| crystal | space group | functional | net magnetization [Bohr magnetons per atom] |
|---|---|---|---|
| NaLi3Sr2Cd12 | P-6m2 | r2SCAN | 0.0 |